Computed values

## TbCu4Ag in F-43m
DFT (r2SCAN) results
density: 9.74 g/cm3
ΔE vs. competing phases: -39 meV/atom
total DOS at the Fermi energy: 0.54 per eV per atom

## IrO2 in Pa-3
DFT (r2SCAN) results
density: 12.78 g/cm3
ΔE vs. competing phases: 82 meV/atom
cohesive energy: 5.14 eV per atom
total DOS at the Fermi energy: 0.48 per eV per atom
measured: IrO2 (P42/mnm): density = 11.7 g/cm³; IrO2 (tetragonal, P42/mnm): cohesive energy = 4.6736 eV per atom (0 K)